bis(N,N'-diisopropylacetamidinato)magnesium adsorbed on α-cristobalite SiO2(101) with 4.9 single silanols per nm², coverage 0.61 per nm², intact by r2SCAN+rVV10 (remark: at best metastable, as a reacted form is lower in r2SCAN+rVV10) => shortest Mg-O bond length between adsorbate and surface 2.12 Å, smallest H-acceptor separation among surface-donated O-H···N hydrogen bonds 1.58 Å, largest Δr(Mg–N) upon adsorption 0.265 Å, largest Δr(C–N) upon adsorption 0.031 Å
MgCp2 adsorbed on Mo(110), with half a layer of O in threefold hollows (2×1), coverage 0.89 per nm², intact by rev-vdW-DF2 (remark: partly dissociated, with a bond stretched by over 18%) => shortest Mg-O bond length between adsorbate and surface 2.07 Å